DFT results

Q: What does r²SCAN give for the O$_{F}$ defect (site 1 of 6) in MgScAg$_{2}$F$_{7}$ (Imm2) (site fraction 1/28)?
A: The total spin moment per cell is 1 μ_B and the largest atomic spin magnetic moment is 0.463 μ_B.

Q: What does GGA-PBEsol give for the V$_{Na}^{×}$ defect (site 2 of 2) in KNa$_{2}$BiBr$_{6}$ (R3) (calculated in a cell of 30 atoms)?
A: The total spin moment per cell is 1 μ_B and the largest atomic spin magnetic moment is 0.088 μ_B.

Q: What does r²SCAN give for the V$_{As}^{×}$ defect in B$_{4}$P$_{2}$AsSb (P-4m2) (calculated in a cell of 32 atoms)?
A: The total spin moment per cell is 1 μ_B and the largest atomic spin magnetic moment is 0.112 μ_B.

Task: estimate the GGA-PBEsol result for the C$_{B}$ defect in Li$_{2}$B$_{2}$S$_{5}$ (Cmcm) (site fraction 1/8).
Answer: total spin moment per cell 1 μ_B and largest atomic spin magnetic moment 0.306 μ_B

Q: What does TASK give for the Cd$_{Mo}$ defect in wolframite-type magnesium molybdate (P2/c) (site fraction 1/4)?
A: The total spin moment per cell is 4.003 μ_B and the largest atomic spin magnetic moment is 0.824 μ_B.

Q: What does TASK give for the Co$_{Ta}$ defect in ferroelectric lithium tantalate (R3c) (site fraction 1/8)?
A: The total spin moment per cell is 4 μ_B and the largest atomic spin magnetic moment is 2.709 μ_B.

Q: What does LDA give for Ge substituting for N in CdCN2 (R-3m) (1 in 16) (remark: doubtful)?
A: The total spin moment per cell is 0.355 μ_B and the largest atomic spin magnetic moment is 0.106 μ_B.

Q: What does vdW-DF-C09 give for the Te$_{I}^{×}$ defect in ScTeI (P3m1) (calculated in a cell of 27 atoms) (remark: doubtful)?
A: The total spin moment per cell is 0.002 μ_B and the largest atomic spin magnetic moment is 0.001 μ_B.